H2PO4⁻-induced splitting of Sn(OH)3-OSn(OH)3 (SnO2 model cluster) at its Sn–O bond under aqueous conditions (3 extra explicit H2O, [etchant] = 1 M, incoming ligand coordinates to the metal first) was studied in ωB97M-V/C-PCM//B3LYP-D4 (remark: this method missed its lab check; includes the metal's uptake of water; the metal may hold too few waters; forms with a further bridge, which can be much lower, were left out), where its Gibbs free energy of the reactant complex relative to the separated reactants at 25 °C equals -62.3 kJ/mol, its ΔG‡(TS1) vs. separated reactants (Sn–O formation, 25 °C) equals -60.7 kJ/mol, its free energy at 25 °C of the intermediate with the bond unbroken and a new non-aqua ligand on the metal centre, relative to the isolated reactants equals -118.9 kJ/mol, its relative free energy of TS2 at 25 °C (Sn-O cleavage, separated reactants taken as zero) equals -80.9 kJ/mol and its G_rel of the product complex (25 °C, reference: infinitely separated reactants) equals -83.2 kJ/mol. Within ωB97M-V/C-PCM//B3LYP-D4, aqueous-phase Si–O bond scission in the SiO2 cluster model SiF3-OSi(OH)3 by HF in the presence of acetic acid (3 additional explicit water molecules, 1 M preassociated etchant, associative pathway) (remark: this method missed its lab check) is found to have a Gibbs free energy of the reactant complex relative to the separated reactants at 25 °C of 20.3 kJ/mol, a free energy of TS1 (Si–F formation with H transfer) relative to the isolated reactants at 25 °C of 33.6 kJ/mol, a Gibbs free energy of the first intermediate (adduct) relative to the separated reactants at 25 °C of 12.4 kJ/mol, a G_rel(TS2) at 25 °C (Si–O bond making, isolated reactants = 0) of 28.7 kJ/mol, a relative Gibbs energy of the adduct INT2 (25 °C, separated reactants as zero) of 17.4 kJ/mol and a Gibbs free energy of TS3 (H transfer) relative to the separated reactants at 25 °C of 19.0 kJ/mol. the aqueous cleavage of the Si-O bond of Si(OSiH3)(OH)2-OSiH3 (a cluster model of SiO2) by acid hydrolysis with H3O⁺ (3 further explicit waters, etchant at 1 mol/L, associative path) was studied in r²SCAN-D4/SMD//B3LYP-D4 (remark: this method missed its lab check; probably too high, as the hydronium must stay beside the bond), where its Gibbs free energy of the reactant complex relative to the separated reactants at 25 °C equals 26.4 kJ/mol, its ΔG‡(TS1) vs. separated reactants (Si–O formation, 25 °C) equals 80.6 kJ/mol, its Gibbs free energy of the first intermediate (adduct) relative to the separated reactants at 25 °C equals 78.0 kJ/mol, its ΔG‡(TS2, H transfer) measured from the separated reactants at 25 °C equals 82.5 kJ/mol, its relative Gibbs energy of the adduct INT2 (25 °C, separated reactants as zero) equals 78.5 kJ/mol and its Gibbs free energy of TS3 (Si-O bond cleavage and H transfer) relative to the separated reactants at 25 °C equals 79.9 kJ/mol. Within LC-ωPBE-D3(BJ)/SMD//B3LYP-D4, the aqueous cleavage of the Si-O bond of Si(OH)3-OH by water (helped by H3PO4) (3 additional explicit water molecules, 1 M etchant, associative mechanism) (remark: this method missed its lab check) is found to have a Gibbs free energy of the reactant complex relative to the separated reactants at 25 °C of 26.8 kJ/mol, a Gibbs free energy of the first intermediate (adduct) relative to the separated reactants at 25 °C of 77.4 kJ/mol, a relative Gibbs energy of the adduct INT2 (25 °C, separated reactants as zero) of 68.2 kJ/mol and a G_rel of the product complex (25 °C, reference: infinitely separated reactants) of 19.6 kJ/mol. Within r²SCAN-D4/SMD//B3LYP-D4, the aqueous cleavage of the Ge-H bond of GeH(GeH3)2-H (a cluster model of germanium) by water (helped by F⁻) (3 extra explicit H2O, [etchant] = 1 M, direct route, no adduct) (remark: this method missed its lab check) is found to have a Gibbs free energy of the reactant complex relative to the separated reactants at 25 °C of 25.5 kJ/mol, a free energy change at 25 °C from the separate reactants to the transition state for Ge-O bond making, Ge-H bond breaking and H transfer of 144.6 kJ/mol and a G_rel of the product complex (25 °C, reference: infinitely separated reactants) of 24.6 kJ/mol. Within PBE0-D3(BJ)/SMD//B3LYP-D4, the reaction of HCl with Ge(OGeH3)(OH)2–OGeH3 (model compound for GeO2) that cleaves the Ge–O linkage in aqueous solution (3 additional explicit water molecules, 1 M preassociated etchant, associative pathway) (remark: this method missed its lab check) is found to have a Gibbs free energy of the reactant complex relative to the separated reactants at 25 °C of 2.7 kJ/mol, a free energy of TS1 (Ge–Cl formation with H transfer) relative to the isolated reactants at 25 °C of 16.6 kJ/mol, a free energy of the adduct intermediate relative to the isolated reactants at 25 °C of 15.1 kJ/mol, a relative free energy of TS2 at 25 °C (Ge-O cleavage, separated reactants taken as zero) of 25.8 kJ/mol and a G_rel of the product complex (25 °C, reference: infinitely separated reactants) of 8.9 kJ/mol. Within ωB97M-V/C-PCM//B3LYP-D4, aqueous Ge–H oxidation of Ge, modeled by the cluster GeH(GeH3)2-H, with HO2⁻ as the oxidizing agent (etchant conc. 1 M, single-step oxidation, 3 added explicit H₂O) (remark: this method missed its lab check) is found to have a Gibbs free energy of the reactant complex relative to the separated reactants at 25 °C of 29.9 kJ/mol and a G_rel of the product complex (25 °C, reference: infinitely separated reactants) of -328.7 kJ/mol. the aqueous cleavage of the Hf-O bond of Hf(OH)3-OZr(OH)3 (a cluster model of doped or mixed HfO2) by H3PO4 (3 further explicit waters, etchant at 1 mol/L, a path on which the metal first binds the new group) was studied in PBE0-D3(BJ)/SMD//B3LYP-D4 (remark: this method missed its lab check; includes the metal's uptake of water; the metal may hold too few waters; forms with a further bridge, which can be much lower, were left out), where its Gibbs free energy of the reactant complex relative to the separated reactants at 25 °C equals -59.8 kJ/mol, its ΔG‡(TS1) vs. separated reactants (Hf–O formation, 25 °C) equals -52.2 kJ/mol, its Gibbs free energy of the first intermediate (bond intact, new non-water ligand on the metal) relative to the separated reactants at 25 °C equals -107.9 kJ/mol, its ΔG‡(TS2, H transfer) measured from the separated reactants at 25 °C equals -84.7 kJ/mol, its ΔG of the second intermediate vs. separated reactants (bond intact, new ligand other than H2O on the metal, 25 °C) equals -110.7 kJ/mol and its ΔG(isolated reactants → TS3) at 25 °C with the Hf-O bond forming in TS3 equals -96.5 kJ/mol.